Simulation summary

formula & symmetry & functional & net magnetic moment [μB per atom] & experiment \\
\hline
Mn2CrGe & Fm-3m & DFT-r2SCAN & 0.99 & - \\
strontium iron molybdenum oxide & #14 & r2SCAN+U & 0.40 & Sr2FeMoO6 (tetragonal double perovskite, I4/m): saturation moment per atom 0.36 μB (reduced by Fe/Mo antisite defects) \\
Cl5 K1 Mn1 Pb1 & #15 & r2SCAN+U+rVV10 & 0.00 & - \\
C14H8MnN8 & #15 & r2SCAN+rVV10 & 0.00 & - \\